DFT results

Within HSE06@PBE, trigonal Al$_2$GaP$_3$ (space group P3m1) is found to have a calculated smallest direct gap of 2.979 eV.
tetragonal SnCd$_2$GeP$_4$ (space group I$\bar{4}$) was studied in DFT (LDA), where its calculated smallest direct gap equals 0.594 eV.
Within B3LYP+SOC, cubic calcium pyrotantalate (Ca$_2$Ta$_2$O$_7$) (space group Fd$\bar{3}$m) (-3% [111] uniaxial strain) is found to have a calculated smallest direct gap of 3.963 eV, a ΔE vs. the undeformed cell of 10.61 meV atom⁻¹ and a uniaxial tensile stress (negative in compression) of -8.607 GPa.
Measurements on YVO4 (I41/amd) at ambient pressure find a band gap of 3.8 eV. Within DFT-HSE06, YVO4 (space group I41/amd) (at 3 GPa) is found to have a calculated smallest direct gap of 4.475 eV.
Within DFT-PBEsol, tetragonal TiTlAuAg$_2$Se$_4$ (space group P$\bar{4}$2m) is found to have a calculated smallest direct gap of 1.556 eV.
monoclinic In$_2$SrI$_4$ (space group C2/m) ((010) plane strained biaxially by -0.8%) was studied in rVV10, where its calculated smallest direct gap equals 2.389 eV.
As measured, unstrained SnSe2 (CdI2 type, P-3m1) has a smallest direct gap of 1.62 eV (single crystal, 300 K, forbidden direct transitions, optical absorption edge). Within GW (G₀W₀@HSE06), CdI2-type stannic selenide (+2.25% [1$\bar{1}$00] uniaxial strain) is found to have a calculated smallest direct gap of 1.878 eV.
cubic HgCsRbTe (space group F$\bar{4}$3m) was studied in DFT-HSE06, where its calculated smallest direct gap equals 2.710 eV.